delafossite CuLaO2, biaxially strained by +2.4% in the (0001) plane by PET-OMAD-S (machine-learned potential) -> energy relative to the unstrained cell 9.685 meV/atom, mean in-plane stress, positive in tension 2.301 GPa
Ga2Al2N3As (P3m1), +3% biaxial strain in the (0001) plane, other dimensions held by PET-MAD-S 1.6 (machine-learned potential) -> energy relative to the unstrained cell 23.45 meV/atom, mean in-plane stress, positive in tension 8.998 GPa